Computed values

Calculations on hexagonal Zr (0001)/trigonal Ge2As2Te5 (0001) with r2SCAN+rVV10 yield a closest atomic contact across the interface of 2.78 Å and an interface dipole potential step ΔV of 0.05 eV.